wurtzite GaN (P63mc), interstitial Ni, charge +2, spin 1, about C3v symmetry, nucleus: Ga with 4 N at 1.94 to 1.99 Å, 3.79 Å from the atom with the most spin, mean of 3 alike; HSE06; ⁶⁹Ga quadrupole coupling constant: 10.3 MHz; η_EFG: 0.32; net spin within the atom's Voronoi cell: 0.002 electrons; N_p↑ − N_p↓ in the atom's PAW sphere: 0.001 electrons; d-orbital spin population in the atom's PAW sphere: 0.001 electrons